Simulation summary

With r²SCAN, we obtain for Nb4Tc2O15 in P-1 a modulus of rigidity of 68 GPa and a Young's modulus of 172 GPa.
Calculations on TiCrGe in P4/nmm with r²SCAN yield a modulus of rigidity of 68 GPa and a Young's modulus of 172 GPa.
With r²SCAN, we obtain for 4H-carborundum a modulus of rigidity of 202 GPa and a Young's modulus of 468 GPa. Experimentally, SiC (P63mc) has a Young's modulus of 440 GPa (4-layer polytype, ceramic, mixed 4H/6H, powder with 0.22 wt% O, 3.19 g/cm3). Experimentally, SiC (phase not stated) has a shear modulus of 170 GPa (ceramic, sintered plate, average of nine points, ultrasonic pulse-echo).
With r²SCAN, we obtain for R8 germanium in R-3 a modulus of rigidity of 54 GPa and a Young's modulus of 127 GPa. In the lab, Ge (Fd-3m) shows a shear modulus of 53 GPa and a Young's modulus of 129 GPa.
With r²SCAN, we obtain for LiAu6Sn9 in P3m1 a modulus of rigidity of 13 GPa and a Young's modulus of 37 GPa.
With r²SCAN, we obtain for lithium tetrahydridoborate in Pnma a modulus of rigidity of 5 GPa and a Young's modulus of 14 GPa.
Calculations on BP3N6 in P1 with r²SCAN yield a modulus of rigidity of 142 GPa and a Young's modulus of 332 GPa.
Calculations on NiPd3 in P63/mmc with r²SCAN yield a modulus of rigidity of 42 GPa and a Young's modulus of 117 GPa.
Calculations on Bi2Sb2Se2S in R-3m with r²SCAN+D4 yield a modulus of rigidity of 19 GPa and a Young's modulus of 48 GPa.
Calculations on Cu2Cd3O5 in C2/c with r²SCAN+U yield a modulus of rigidity of 49 GPa and a Young's modulus of 133 GPa.
Calculations on Zr3SiC2 in P63/mmc with r²SCAN yield a modulus of rigidity of 120.2 GPa and a Young's modulus of 294 GPa.
With r²SCAN, we obtain for Sc2V2SnGe in I4mm a modulus of rigidity of 55 GPa and a Young's modulus of 136 GPa.
Calculations on NbMnC2 in R-3m with r²SCAN yield a modulus of rigidity of 181 GPa and a Young's modulus of 439 GPa.
Calculations on diiron arsenide in Amm2 with r²SCAN yield a modulus of rigidity of 51 GPa and a Young's modulus of 133 GPa.
With r²SCAN+U, we obtain for Fe2TcO5 in P-3c1 a modulus of rigidity of 89 GPa and a Young's modulus of 233 GPa.
Calculations on PbMg2O4 in Pmma with r²SCAN yield a modulus of rigidity of 53 GPa and a Young's modulus of 142 GPa.
With r²SCAN, we obtain for anti-Ruddlesden–Popper Ca4As2O a modulus of rigidity of 46 GPa and a Young's modulus of 111 GPa.
With r²SCAN+rVV10, we obtain for zinc tin antimonide in P3m1 a modulus of rigidity of 23 GPa and a Young's modulus of 59 GPa.
Calculations on Sr2HgSn in Fm-3m with r²SCAN+rVV10 yield a modulus of rigidity of 27 GPa and a Young's modulus of 64 GPa.
Calculations on CuMo2F8 in P2/m with r²SCAN+U yield a modulus of rigidity of 17 GPa and a Young's modulus of 45 GPa.
Calculations on W2B in I4/mcm with r²SCAN yield a modulus of rigidity of 168 GPa and a Young's modulus of 435 GPa.
Calculations on Mg2Fe2SnGe in P4mm with GGA-PBEsol yield a modulus of rigidity of 38 GPa and a Young's modulus of 99 GPa.
Calculations on Zn3Fe2SiS8 in P21 with r²SCAN yield a modulus of rigidity of 24 GPa and a Young's modulus of 61 GPa.
Calculations on RbBaLuTeO6 in F-43m with r²SCAN yield a modulus of rigidity of 93 GPa and a Young's modulus of 229 GPa.